Computed values

Compound	Space group	System	Method	Remark	Surface energy [J m-2]	experimental value
B2 RuAl	Pm-3m	(110) surface, 17.0 Å film	PET-MAD-S 1.6 (machine-learned potential)	-	2.44	-
CoAgO₂	R-3m	(11-20) slab, 7.1 Å slab	PET-OMAD-S (machine-learned potential)	-	1.55	-
ZnPtZr₄	C2/m	(100) slab, 5.4 Å slab	PET-OMAD-S (machine-learned potential)	-	2.07	-
Ag	R-3m	(10-11) slab, 4.9 Å slab	GGA-PBEsol	-	1.02	Ag (Fm-3m): mean surface energy 1.14 J/m² (crystal-vapour)
GaLi₂PTe	P4/mmm	(110) slab, 10.1 Å slab	PET-OMAD-S (machine-learned potential)	-	0.33	-
beta-Sn	I4₁/amd	(110) slab, 4.2 Å slab	GGA-PBE	-	0.42	Sn (I41/amd): mean surface energy 0.68 J/m² (at the melting point)
FeNaAs	P4/nmm	(100) slab, 7.9 Å slab	SevenNet-l3i5 (machine-learned potential)	-	0.56	-
ZnAgPt₂	P4/mmm	(110) slab, 6.1 Å slab	r²SCAN	doubtful: it includes the strain energy of another functional's geometry	1.66	-
SnNi₃	Pmmn	(100) slab, 4.2 Å slab	GGA-PBEsol	-	1.62	-
TaC	F-43m	(110) surface, 5.1 Å film	GGA-PBEsol	-	2.38	TaC (phase not stated): mean surface energy 1.29 J/m² (1373 K)
GaAlN2	Cm	(010) surface, 4.8 Å film	GGA-PBE	-	2.01	-
TiRuGe	P4/nmm	(001) surface, 12.1 Å film	PET-MAD-S 1.6 (machine-learned potential)	-	0.95	-
Ga₂In₂As₃Sb	R3m	(11-20) slab, 10.6 Å slab	GGA-PBEsol	-	0.54	-
PbSnSTe	R3m	(11-20) slab, 11.0 Å slab	MACE-MPA-0 (machine-learned potential)	-	0.25	-
antifluorite K₂O	-	(110) slab, 11.2 Å slab	PBE+D3(BJ)	doubtful: it includes the strain energy of another functional's geometry	0.53	-
Pd	-	(110) slab, 5.5 Å slab	LDA	-	2.36	Pd (fcc, Fm-3m): mean surface energy 2.1 J/m²
AuPt₃	Pm-3m	(111) slab, 9.3 Å slab	MACE-MPA-0 (machine-learned potential)	-	1.28	-
WGeSi	Cmcm	(001) slab, 4.6 Å slab	PET-OMat-S (machine-learned potential)	-	1.64	-
galena (PbS)	Fm-3m	(110) slab, 6.4 Å slab	rSCAN	doubtful: it includes the strain energy of another functional's geometry	0.68	-
NiO	Fm-3m	(001) surface, 8.2 Å film	rigid-ion Morse (force field)	-	1.11	-
Al₄GaPAs₄	R3m	(11-20) slab, 8.0 Å slab	r²SCAN	-	0.84	-
6H-ZnS	-	(10-10) slab, 11.1 Å slab	LDA	doubtful: it includes the strain energy of another functional's geometry	1.07	-
Hg₃Li	P6₃/mmc	(0001) slab, 9.4 Å slab	WC	doubtful: it includes the strain energy of another functional's geometry	0.46	-
VWSi4	Cmmm	(010) surface, 7.8 Å film	PET-OMat-S (machine-learned potential)	-	2.20	-
VSb₂	I4/mcm	(101) slab, 6.3 Å slab	GGA-PBEsol	-	0.92	-
MnVBe	Ama2	(010) slab, 3.9 Å slab	MACE-MPA-0 (machine-learned potential)	-	2.50	-
scheelite ZrGeO₄	-	(001) slab, 7.9 Å slab	GGA-PBEsol	-	1.08	-
CuZnAl4	I422	(100) surface, 12.2 Å film	PET-OMAD-S (machine-learned potential)	-	1.15	-
HgCd₂S₂Se	P3m1	(11-20) slab, 6.4 Å slab	MS2	doubtful: it includes the strain energy of another functional's geometry	0.34	-
eta-Sn₄Au	Ccce	(001) slab, 13.1 Å slab	GGA-PBEsol	doubtful: it includes the strain energy of another functional's geometry	0.63	-
MnP	Pnma	(001) slab, 11.6 Å slab	GGA-PBE	doubtful: it includes the strain energy of another functional's geometry	2.25	-
MoW	Cmmm	(100) slab, 6.3 Å slab	PET-MAD-S 1.6 (machine-learned potential)	-	3.80	-